DFT results

compound	case	functional	remark	result
the Si vacancy on Si-terminated CrB-type LuSi(110)	ideal cut, lowest-energy termination	RPBE	the same calculation in r2SCAN missed its lab check on pure metals' adatoms; a lower path may exist; uses lower magnetic states in which it wasn't relaxed	migration barrier along [001] 1.00 eV; effective diffusion barrier along [001], formation energy plus migration barrier, stoichiometric crystal at 300 °C 1.37 eV; E_m⊥, migration barrier perpendicular to the [001] direction 2.31 eV; E_a of diffusion ⊥ [001], formation energy included, stoichiometric crystal at 300 °C 2.67 eV
dimer-reconstructed Si(100)-(2×1) surface with each dimer atom capped by one F	etch step (*Ge)SiF3 + *Ge-F → *Ge + *Ge + SiF4(g) (SiF4 leaving, with a neighbour's F; once the site has reacted with 2 F2; Ge in place of three of the site's Si neighbours), 1.18 nm² supercell	rev-vdW-DF2//r2SCAN+rVV10	r2SCAN+rVV10 missed its lab check on barriers	activation barrier 0.50 eV; reverse reaction barrier with the products still adsorbed 1.25 eV